Calculated properties

Tellurium-site phosphorus (P_Te) in 2H-MoTe2 was studied in HSE06 (remark: a further charge may be stable; not checked against measurements), where its highest stable charge q equals 0.00 e and its lowest thermodynamically stable charge state equals -1 e.

Within HSE06, boron-site phosphorus (P_B) in c-BN (remark: a further charge may be stable) is found to have a highest stable charge q of 2 e and a lowest thermodynamically stable charge state of 0.00 e.

Si on Se's site in 2H-WSe2 [P63/mmc] was studied in DD-RSH-CAM, where its highest stable charge q equals 0.00 e.

Within r2SCAN with HSE06 band edges, a chlorine interstitial (Cl_i) in tetragonal perovskite PbTiO3 (remark: a lower state may be missing; the guest may have taken a host atom's site) is found to have a highest stable charge q of 1 e and a lowest thermodynamically stable charge state of -1 e.

A substitutional chlorine atom (Cl_Te) in trigonal Te [P3_121] was studied in r2SCAN+rVV10 with HSE06 band edges (remark: this method missed its lab check), where its highest stable charge q equals 1 e and its lowest thermodynamically stable charge state equals -1 e.

Within r2SCAN+rVV10 with HSE06 band edges, Co on In's site in zinc-blende InSb [F-43m] (remark: a further charge may be stable; this method missed its lab check) is found to have a highest stable charge q of 0.00 e and a lowest thermodynamically stable charge state of -1 e.

Within DD-RSH-CAM, magnesium-site zirconium (Zr_Mg) in sellaite (MgF2) is found to have a highest stable charge q of 2 e and a lowest thermodynamically stable charge state of -2 e.

Within r2SCAN with HSE06 band edges, a copper interstitial (Cu_i) in alpha-AlF3 (remark: a lower state may be missing) is found to have a highest stable charge q of 2 e and a lowest thermodynamically stable charge state of -1 e.